Calculated properties

* Pb₂NbZrO₆ (space group P4/mmm, No. 123): SCAN (remark: doubtful: it includes the strain energy of another functional's geometry) E_form -2.41 eV/atom
* Ag₄Bi (space group Ccce, No. 68): PBE E_form 0.12 eV/atom
* SiSn (space group P6₃mc, No. 186): r²SCAN (remark: doubtful: it includes the strain energy of another functional's geometry) E_form 0.16 eV/atom
* LiMgAuSn (space group F4̄3m, No. 216): PET-OMat-S (machine-learned potential) E_form -0.40 eV/atom